Computed values

[r2SCAN+rVV10] Mg2SnS4 (P4122): magnetic moment = 0.0 μB/atom
[r²SCAN] MgZr4O9 (C2/m): bulk modulus = 171 GPa
[r²SCAN] Sc7O6N2 (Cmcm), (027) surface: surface energy = 1.5 J/m2
[r²SCAN] Y2CdGa3Ge (Cmmm): density = 6.60 g/cm³, energy above competing phases = 141 meV/atom, cohesive energy = 3.61 eV/atom, states at Fermi level = 0.38 per eV per atom
[r²SCAN] MoB (Pnma): magnetic moment = 0.0 μB/atom
[r²SCAN] GeIrO4 (Pmma): volume = 10 Å³/atom
[r²SCAN] ScAu2Ga (P4/mmm): density = 11.53 g/cm³, energy above competing phases = 146 meV/atom, cohesive energy = 3.98 eV/atom, states at Fermi level = 0.48 per eV per atom
[r²SCAN] PdTi8As4Te8 (P3m1): magnetic moment = 0.0 μB/atom
[HSE] Th2CdZnAs2N2 (R-3m): theoretical band gap = 1.1 eV
[r2SCAN+rVV10] SiB6CP6 (R3m): volume = 11 Å³/atom
[r²SCAN] CoN (F-43m), (111)-oriented surface: adsorption energy of F by r2SCAN = -0.50 eV
[r2SCAN+rVV10] Bi3Mn2SbSeS7 (Cm): volume = 24 Å³/atom
[r²SCAN] Na6LiAl3Ge2O12 (P1): hole self-trapping energy = 1.23 eV, depth of the self-trapped hole's level = 2.59 eV
[r2SCAN+D4] PtGa3Te (R-3m): magnetic moment = 0.0 μB/atom
[r²SCAN] Mg2RuO4 (P4122): formation energy = -2.2 eV/atom
[HSE06, of the electrons alone, at long wavelengths] langasite-type Sr3Al3TaSi2O14: birefringence = 0.024, refractive index = 1.716